r2SCAN run on N replacing O near the interface of an amorphous HfO2 layer on amorphous In3GaZn2O8, at a depth of 6.4 Å in amorphous In3GaZn2O8 from interface 1, with 1 Ga, 2 In and 1 Zn nearest neighbors (remark: one site in one model; the glass itself may hold the carrier; includes a wider rearrangement of the stack; the same calculation in HSE06 missed its lab check) finished: (+2/-1) charge transition level above the VBM of amorphous In3GaZn2O8 = 0.90 eV